At the DFT-HSE06 level, neutral antisite Sc on the Mg sublattice (ScMg) in MgSc₂Al₉ (space group P4/mmm) (relative to the pure elements, supercell of 48 atoms) (remark: doubtful: it includes the strain energy of another functional's geometry) shows an E_f of -2.12 eV. According to TM, a neutral Fe vacancy (VFe) in a sheet of FePd₂O₆ (relative to the pure elements, supercell of 36 atoms) (remark: doubtful: it includes the strain energy of another functional's geometry) has an E_f of 6.48 eV.